First-principles data

[DFT (PBEsol)] monoclinic Sn5Ti3O16 [C2]: V/N = 11.3 Å^3/atom
[DFT (r2SCAN)] LaTeO4F [C2/m]: average electron effective mass = 0.92 m_e